Computed values

The (110) surface of Ni(O2)2F2 in Pca21 (ending in O over O and O) was studied in r2SCAN+rVV10, where its direction-averaged surface stress (tensile positive) equals 0.1 N/m.
Within r²SCAN, the (101) surface of LaPd4Pt2 in I4/mmm (ending in 2 Pd over Pt) is found to have a direction-averaged surface stress (tensile positive) of 1.8 N/m.
Within r²SCAN, the (0 1 1) surface plane of Ag2W2O7 (silver ditungstate) in P-1, #2 (Ag termination above O) is found to have a direction-averaged surface stress (tensile positive) of -1.1 N/m.
The (100) surface of B2 RhAl in Pm-3m (ending in half a plane of Al over Rh) was studied in r²SCAN, where its direction-averaged surface stress (tensile positive) equals 2.9 N/m.
Within r²SCAN, Sr2PtGe (1 0 -1) in P2_1/m, #11 (Sr termination above Sr and PtGe) is found to have a direction-averaged surface stress (tensile positive) of 1.2 N/m.
Within r²SCAN, Fe5Al8 (1 0 0) in I-43m, #217 (a half-occupied layer of Fe termination above 2 Al) is found to have a direction-averaged surface stress (tensile positive) of 1.8 N/m.
C10H18Cu2N4O10 (0 1 -1) in P-1, #2 (H termination above H, a half-occupied layer of H and N) was studied in r2SCAN+rVV10, where its direction-averaged surface stress (tensile positive) equals -0.1 N/m.
Within r²SCAN, the (112) surface of SmCoIn5 in P4/mmm (ending in 2 In over SmCoIn) is found to have a direction-averaged surface stress (tensile positive) of 1.9 N/m.
The (001) surface of RuZn3 in I4/mmm (ending in half a plane of Zn over Zn) was studied in r²SCAN, where its direction-averaged surface stress (tensile positive) equals 1.1 N/m.
The (310) surface of HfNb8 in C2/m (ending in HfNb8 over HfNb8) was studied in r²SCAN, where its direction-averaged surface stress (tensile positive) equals 2.3 N/m.
Within r²SCAN, YMn6Ge6 (10-11) in P6/mmm, #191 (a half-occupied layer of Y termination above Ge) is found to have a direction-averaged surface stress (tensile positive) of 0.1 N/m.
HfTaMn2 (1 0 1) in P4/mmm, #123 (a half-occupied layer of Ta termination above Mn) was studied in r²SCAN, where its direction-averaged surface stress (tensile positive) equals 0.6 N/m.